compound; space group; case; functional; remark; result
monoclinic AlO4Ta; C2/m; substitutional Cl impurity at the O site, crystallographic site 4i, (x, y, z) = (0.14, 0, 0.03); hybrid DFT (HSE06); -; "E(+1/0) - E_VBM 4.77 eV; E_CBM - E(+1/0) 0.97 eV"
monoclinic Al4O8Si; C2/m; native Al interstitial; r2SCAN with HSE06 band edges; further charges may be stable; "E(+3/+2) - E_VBM 4.32 eV; E_CBM - E(+3/+2) 2.31 eV; E(+2/+1) - E_VBM 4.32 eV; E_CBM - E(+2/+1) 2.31 eV; E(+1/0) - E_VBM 6.55 eV; E_CBM - E(+1/0) 0.08 eV"